- GaN(101̄0) surface without adsorbates, recoil ejection of N from the surface, one trajectory with 8.135 eV imparted along the outward normal to the topmost atom, N, held to the surface by 3 N-Ga bonds, 0.99 nm² surface cell at 0 K: r2SCAN molecular dynamics N rise (t = 68.63 fs) 3.56 angstrom, N rise (t = 87.64 fs) 4.03 angstrom